| Formula | Symmetry | Case | Method | Average distance between the defect C atom and 3 neighboring O atoms [Å] | Total magnetic moment (spin contribution) [μB] |
|---|---|---|---|---|---|
| α-Al2O3 | R-3c | C on Al's site next to Zn on Al's site, charge +1, C1 symmetry | r2SCAN | 1.296 | 1 |